Task: estimate the r²SCAN+rVV10 result for the band of the O-H stretch of weakly hydrogen-bonded OH bonded to Si (the higher in wavenumber of 2 such; 3 modes per cell) at the reacting site before the step O-H* + HfCp2Cl2 → O-Hf(C5H5)2Cl* + HCl on α-cristobalite SiO2(101) with 4.9 single silanols per nm² (1.6 nm² cell) (remark: not checked against measurements).
Answer: infrared intensity (per cell, field normal to the surface) 11 km/mol